Simulation summary

Compound & Space group & Theory & Enthalpy of formation [eV per atom] & experiment \\
\hline
trigonal Cd(IO₃)₂ (cadmium iodate) & P3, no. 143 & r²SCAN & -0.6 & - \\
rhombohedral KSnCl₃ (potassium trichlorostannate) & R3c, no. 161 & GGA-PBEsol & -1.4 & - \\
hexagonal Cs₆CdTe₄ & P6₃mc, no. 186 & r2SCAN+rVV10 & -1.2 & - \\
K4SeS & P4/mmm & r²SCAN & -1.3 & - \\
rhombohedral Sc₂TcZn₃ & R3̄m, no. 166 & r²SCAN & -0.4 & - \\
LaPaN2Se & Amm2 & r²SCAN & -2.1 & - \\
CsCl-type HfOs & - & r²SCAN & -0.8 & formation enthalpy -93.4 kJ/mol \\
tetragonal Rb₂BaF₄ & I4̄2d, no. 122 & r²SCAN & -3.4 & - \\
triclinic BaI₄ & P1̄, no. 2 & r2SCAN+rVV10 & -1.2 & - \\
trigonal Th₂CH₃ & P3̄m1, no. 164 & r²SCAN & -0.6 & - \\
Mg3Ag12Hg3Ga2 & R32 & GGA-PBEsol & -0.1 & - \\
trigonal LuInGa₂O₆ & P31m, no. 157 & r²SCAN & -2.5 & - \\